DFT results

We ran transition-state theory on optB88-vdW//r2SCAN+rVV10 (no better than guessing on published processes) on the initial uptake of HfCl4 after the inhibitor butanal (100 Pa; a full layer wherever it stays) on bare C54-TiSi₂(001) vs. a-SiO₂ (4.1 OH/nm²) (partial pressure of the precursor: 10 Pa) (remark: r2SCAN+rVV10 missed its lab check on sticking probabilities; first steps on ideal surfaces, not a film's selectivity; one patch of a glass that a learned potential made; the slab has a lower form; this approach missed its lab check on selectivity; uptake on TiSi2(001) may be too low) and found that its log10 of the uptake rate on TiSi₂(001) over that on SiO₂ at 150 °C is 0.0.